Computed values

Calculations on BiZn2Ca2Sr2As3 in Cm, No. 8 with HSE06 (remark: doubtful: it includes the strain energy of another functional's geometry) yield an energy of mixing from SrCaZnAs2 and SrCaZnBi2 in the Cmc21 structure of 15.03 meV/atom.